Simulation summary

DD-PBE0 on HSE06 geometries predicts that a fluorine–aluminum defect pair (FN–AlGa) in wurtzite GaN (charge +1, spin 1/2, about Cs symmetry, nucleus: Ga with 3 N at 1.89 to 1.91 Å, 3.4 Å from the atom with the most spin, mean of 2 alike) (remark: this charge is never the stable one; the isotropic part lacks core polarization) has an A_iso(⁶⁹Ga) of 113 MHz and an anisotropic part (A∥ − a_iso)/2 of the ⁶⁹Ga hyperfine interaction of 14.4 MHz.